Simulation summary

formula  system  method  remark  result
gas-phase reaction SiHMe3 + HF → SiHMe2F + CH4  -  PBE0-D3(BJ)  -  heat of reaction at 298 K (ΔH, negative if exothermic) -136.9 kJ mol⁻¹; reaction entropy ΔS_r (298 K, 1 bar) 5 J/(mol K)
a-InGaZnO (In:Ga:Zn = 4:2:3)  Zn atom (bonded to 4 O; 3.32 Å from the defect) at an O vacancy (charge +2; the missing O was bonded to 1 In, 1 Ga and 1 Zn; nearest metals Zn at 2.2 Å, In at 2.2 Å, Ga at 2.3 Å, Zn at 3.3 Å and In at 3.4 Å)  HSE06 on r2SCAN geometries  such values missed their lab check; a learned potential made the glass; the sign means little, as η is near 1  C_Q (e²qQ/h) of ⁶⁷Zn -21.4 MHz
a-In2O3  O atom (bonded to 4 In; 3.15 Å from the defect) at an O vacancy (charge +2; the missing O was bonded to 3 In; nearest metals In at 2.1 Å, In at 2.5 Å, In at 3.3 Å, In at 3.4 Å and In at 3.5 Å)  DFT (r2SCAN)  not checked against measurements; a learned potential made the glass; includes a lasting rearrangement of the glass; without the cell's charged background, about 0.2 eV higher per unit of positive charge; with the core hole its sign may differ  initial-state O 1s core-level shift (CLS) from the mean O binding energy in the defect-free film 0.44 eV; defect-induced initial-state shift in the O 1s binding energy of the same atom 0.47 eV
diamond cubic Si  Ni on a lattice site  DD-RSH-CAM  a further charge may be stable; this method missed its lab check  most positive stable charge 0.00 e; minimum stable charge q_min -1 e
near-interface dangling-bond defect on a Si atom bonded to three other Si atoms, in HfO2/SiO2 on (001) silicon  0.6 Å into the Si from interface 4, the lower (001) face of Si against SiO2, total charge 0, reaction: Si• + H2 → Si-H + H  RPBE  one path at one site in one model; the released atom ends up bonded, not free; an end point may not be fully relaxed; more than one step, with one saddle converged; the same calculation in HSE06 missed its lab check  activation energy of the forward reaction 1.07 eV
interstitial C at the asymmetric 86° grain boundary (8 -9 1 5)/(4 -3 -1 -15) in hcp Ru  site ranked 26 of 84 from the most stable by a learned potential, 0.97 solute atoms per nm²  DFT (r2SCAN)  not checked against measurements  E_seg relative to the most stable site in bulk Ru (negative if bound) -0.93 eV
CoSi2 (cobalt silicide)  (331)-oriented surface, fluorite structure, unreconstructed, stoichiometric, vicinal to (111), terraces terminated by a complete Si-Co-Si trilayer, most stable edge termination in PBEsol at mid-range chemical potentials, lowest-coordinated atom 6-fold Co  RPBE on rescaled PBEsol geometries  not checked against measurements  γ_surf 1.50 J/m^2
gaseous AlCl(NHMe)⁻  singlet, anion of: chloro(methylamido)aluminium  ωB97X-D3(BJ)  -  zero point energy (ZPE) 1.483 eV; min. harmonic vib. freq. 120 cm^-1; highest vibrational frequency in the harmonic approximation 3589 cm^-1
aqueous Si–N bond cleavage in Si(NH2)3-N(SiH3)2 (Si3N4 cluster model) by H2O with the assistance of HF  plus 3 explicit H2O, etchant conc. 1 M, proceeding associatively  r2SCAN-D4/SMD//B3LYP-D4  this method missed its lab check; probably overstates the barrier, as another protonated group would leave first; ωB97M-V's Si-N barriers are far below those from measured etch rates  largest free energy barrier at 25 °C measured from the reactants or any preceding minimum 81.5 kJ mol⁻¹; log10 of the reaction rate per bond in 1/s from the Eyring equation at 25 °C with 1 M etchant -1.5
HF attack on Ge(OH)3-OH in water with cleavage of the Ge-O bond  plus 3 explicit H2O, etchant conc. 1 M, proceeding associatively  ωB97M-V/SMD//B3LYP-D4  this method missed its lab check  relative electronic energy of the pre-reactive complex (separated reactants set to zero) -39.9 kJ mol⁻¹; electronic energy of the first saddle point (Ge–F bond making with 2 H transfers) relative to the separated-reactant asymptote -21.6 kJ mol⁻¹; ΔE_elec of the first intermediate (adduct) vs. separated reactants -49.9 kJ mol⁻¹; electronic energy change from the isolated reactants to transition state 2 (hydrogen transfer) -50.0 kJ mol⁻¹; ΔE_elec of INT2 (adduct) vs. separated reactants -58.8 kJ mol⁻¹; IM3 adduct electronic energy (vs. free reactants) -59.4 kJ mol⁻¹
amorphous SiO2 surface with an OH density of 4.1 nm⁻²  MoO2Cl2 adsorbed on a full inhibitor layer of (3-aminopropyl)triethoxysilane (bound by APTES + H* → SiC7H18NO2* + C2H6O; 1.4 per nm²), A = 1.45 nm² per cell  transition-state theory on ωB97M-V//r2SCAN+rVV10  not checked against measurements; one patch of a glass that a learned potential made; the slab has a lower form; with estimated vibrations  Arrhenius activation energy of molecular desorption at 400 °C 0.94 eV; common logarithm of k_des in s⁻¹ for the molecularly adsorbed species leaving intact at 250 °C 9.3; common logarithm of k_des in s⁻¹ for the molecularly adsorbed species leaving intact at 400 °C 11.4; common logarithm of k_des in s⁻¹ for the molecularly adsorbed species leaving intact at 550 °C 12.6
all-amorphous HfO2-on-InGa3Zn2O8 stack  model's only O atom bonded to one Hf, one In and one Zn in the amorphous InGa3Zn2O8 in a stack  PBEsol on HSE06 geometries  atoms' shifts narrowly missed their lab check; one small model of the interface  initial-state contribution to the O 1s binding-energy shift, measured from the mean line inside amorphous InGa3Zn2O8 -0.60 eV